DFT results

When a surface Hf atom (bonded to 6 O, and to F of the adsorbate; 1.4 Å below the adsorbate-free surface's top heavy atom; one of 2 alike) beside intact adsorbed SiF4 on bare monoclinic HfO2(-111) (coverage 0.76 per nm²) is calculated with HSE06 ΔSCF on r2SCAN+rVV10 geometries (remark: its lab check passed, but had no case like this; its calibration, in a metal, may not carry over; at best metastable, as a reacted form is lower; less sure for a transition metal in a compound), the Hf 4f7/2 binding energy (referenced to the vacuum level of the adsorbate-free surface, calibrated to one measured line) is 21.80 eV.

When H diffusion along the Σ7 (0001) twist grain boundary in hcp Ru is calculated with DFT-r2SCAN (remark: this method missed its lab check), the Q along [3-1-20] (formation + migration) is 0.60 eV, the Q along [-15-40] (formation + migration) is 0.60 eV, the activation energy in the easiest direction minus the bulk value is 0.09 eV and the Q_gb − Q_v + E_seg (minimum over directions, E_seg < 0 for segregation) is -0.12 eV.

We ran LAK on r2SCAN geometries on an O atom (bonded to 2 Ga and 1 Zn; 3.42 Å from the defect) at an O vacancy with one H 3.7 Å away (charge -1; as H on metal; the missing O was bonded to 1 Ga and 3 Zn; the metals nearest to the vacant site are Ga at 1.3 Å, Ga at 1.7 Å, Zn at 2.3 Å, Zn at 3.3 Å and Zn at 3.4 Å) in amorphous InGaZnO_x (In/Ga/Zn molar ratio 1/3/6) (remark: such values missed their lab check; a learned potential made the glass; metals trap two of the electrons, and in HSE06 such forms are almost never as stable as charge +1) and found that its oxygen-17 quadrupolar coupling C_Q is 5.49 MHz.

We ran LAK on r2SCAN geometries on Zn2SnO4 (P4122) with 6.25% of the Zn sites occupied by Ti (1.5×10²¹ cm⁻³) (periodic array of neutral dopants, site beside 6 O, at the undoped r2SCAN lattice, site symmetry 2, no spin-orbit coupling) (remark: not checked against measurements) and found that its v_doped/v_undoped (band velocity at the Fermi surface, supercell folding corrected) is 0.95, its Fermi-surface spectral weight of the unfolded band is 95 %, its site-projected band weight on Ti (Fermi surface) is 3.4 % and its wavefunction weight of the undoped band on the replaced atom at k_F is 1.1 %.

We ran LAK ΔSCF on r2SCAN geometries on an O atom (of a hydroxyl; neighbours Zn at 2.01 Å (which has 4 O), Zn at 2.08 Å (4 O), Zn at 2.14 Å (5 O); H at 0.974 Å; 0.97 Å from the defect) at interstitial H (charge +1; as a hydroxyl; nearest metals Zn at 2.5 Å, Zn at 2.5 Å, Zn at 2.5 Å, Zn at 2.6 Å and Zn at 2.8 Å) in amorphous In-Ga-Zn oxide (In:Ga:Zn = 5:1:6) (remark: a learned potential made the glass; includes a lasting rearrangement of the glass; without the cell's charged background, about 0.2 eV higher per unit of positive charge) and found that its O 1s chemical shift in binding energy, referenced to the average of all O sites in the defect-free film is 2.03 eV.

We ran transition-state theory with Eckart tunneling on PBE0-D3(BJ)//ωB97X-D3(BJ) on the gas-phase reaction of AlH(CH3)2 with (CH3)2NNH2 giving AlH(CH3N(CH3)NH)(CH3) and CH4 (remark: the same calculation in ωB97M-V missed its lab check on rates) and found that its log10 rate constant (cm3 molecule-1 s-1, 100 °C, high-P limit) is -16.0, its log10 rate constant (cm3 molecule-1 s-1, 200 °C, high-P limit) is -15.9, its log10 rate constant (cm3 molecule-1 s-1, 300 °C, high-P limit) is -15.7 and its log10 rate constant (cm3 molecule-1 s-1, 400 °C, high-P limit) is -15.6.

We ran harmonic transition-state theory on r2SCAN+rVV10//rev-vdW-DF2 on the reaction MoCp(CO)2(NO)* → Mo(cyclo[CCHCHCHCH])(CO)2(NO)* + H* on Mo(110) precovered with 9.1 CO per nm² (1.75 nm² cell) (remark: the same calculation in rev-vdW-DF2 missed its lab check on clean surfaces' barriers; an adsorbed state may be short-lived; the barrier may be too high, as the path starts above the reactants' lowest state; the layer rearranges into a higher form than its reference, and a lower one may exist; may be too fast, as any rise to the separated fragments isn't counted) and found that its log10 k_fwd (s⁻¹) at 200 °C is -14.8, its log10 k_fwd (s⁻¹) at 300 °C is -10.0 and its log10 k_fwd (s⁻¹) at 400 °C is -6.7.

We ran rev-vdW-DF2 on Nb-for-Pt substitution in a freestanding 1T-phase PtS2 monolayer (remark: a lower bound, as the guest's own compounds aren't counted; not checked against measurements) and found that its E^f(q = 0) at the Pt-rich limit, Nb chemical potential set by bulk bcc Nb is -1.01 eV and its E^f(q = 0) at the S-rich limit, Nb chemical potential set by bulk bcc Nb is -2.00 eV.

We ran ωB97M-V//r2SCAN+rVV10 on H2O2 on pristine cubic (bixbyite) Y2O3(111) (coverage 0.52 per nm², reacted: split into O2H (on Y) and H (on O), 1 O-H bond opened) (remark: other products may be lower) and found that its reactive adsorption energy from the gas (negative if exothermic) is -3.03 eV.

We ran DFT-HSE06 on V_C close to the interface between nitrided SiO2 and the polar faces of 4H-SiC (1.3 Å into the 4H-SiC from interface 1, the Si face, (0001), of 4H-SiC against nitrided SiO2, at a site bonded to 4 Si) (remark: one site in one model; the defect moves or rebonds away from this site; this method missed its lab check) and found that its isotropic HFCC (29Si) of the atom with the largest spin population, charge state +1 is -280.0 MHz.

When an O atom (bonded to 1 In and 2 Ga; 3.90 Å from the defect) at an O vacancy (charge +2; the missing O was bonded to 3 In and 1 Ga; nearest metals In at 2.3 Å, Ga at 2.4 Å, In at 2.5 Å, In at 3.2 Å and Ga at 3.5 Å) in non-crystalline In-Ga oxide of metal composition In:Ga = 2:1 is calculated with LAK on r2SCAN geometries (remark: such values missed their lab check; a learned potential made the glass), the oxygen-17 quadrupolar coupling C_Q is 5.67 MHz.

When an Al atom (bonded to 3 Cl, and to F of the surface) of intact adsorbed AlCl3 on β-phase Si3N4(0001) with F and NH densities of 6.0 and 6.0 per nm² (coverage 0.67 per nm²) is calculated with HSE06 ΔSCF on r2SCAN+rVV10 geometries (remark: its lab check passed, but had no case like this; its calibration, in a metal, may not carry over), the Al 2p3/2 binding energy (referenced to the vacuum level of the adsorbate-free surface, calibrated to one measured line) is 80.96 eV.